At the r2SCAN+rVV10 level, Pb2SSb2Te4 (#164) shows a heat of formation of -0.3 eV per atom. According to r2SCAN, Ca3SnTe4 (#166) has a heat of formation of -1.5 eV per atom.